a-HfO2 (6.7 OH/nm²), reaction O-H* + Hf(NMe2)4 → O-Hf(NMe2)3* + HNMe2 (Hf(NMe2)4 = tetrakis(dimethylamido)hafnium) at a full inhibitor layer of HCOOH (bound by HCOOH + OH* → CHO2* + H2O; 6.7 per nm²), less one molecule per cell,, 1.19 nm² slab cell, gas phase at 10 Pa
functional: transition-state theory on r2SCAN+rVV10
remark: not checked against measurements; a lower path may exist; an unconfirmed saddle; one patch of a glass that a learned potential made; other bonds change too; the inhibitors move aside, over an unknown barrier; with estimated vibrations
activation energy for reaction out of the adsorbed state from the Arrhenius equation at 250 °C: 0.15 eV
lg(A/s⁻¹) for the forward reaction of the adsorbed reactant, T = 250 °C: 13.1
base-10 logarithm of the unimolecular rate constant from the adsorbed state in s⁻¹ at 250 °C: 11.6
decadic logarithm of the reverse reaction rate constant, k in s⁻¹, at 250 °C: 11.1
log10 γ (γ = reaction probability per collision) at 250 °C: -0.9

clean ruthenium (0001) surface, reaction [C3H4F3S]* + HfCl4 → Cl* + [C3H4F3S]HfCl3 at a full inhibitor layer of CF3C2H4SH (bound by CF3C2H4SH → C3H4SF3* + ½ H2; 5.7 per nm²), 1.57 nm² slab cell, gas phase at 10 Pa
functional: transition-state theory on r2SCAN+rVV10
remark: not checked against measurements; an inhibitor lifts off the surface, over an unknown barrier; from a constrained structure, not a true saddle; includes a rearrangement of the surface; the top may be a constrained point on the way into the layer; with estimated vibrations
activation energy for reaction out of the adsorbed state from the Arrhenius equation at 250 °C: 2.25 eV
lg(A/s⁻¹) for the forward reaction of the adsorbed reactant, T = 250 °C: 12.4
base-10 logarithm of the unimolecular rate constant from the adsorbed state in s⁻¹ at 250 °C: -9.4
log10 γ (γ = reaction probability per collision) at 250 °C: -23.7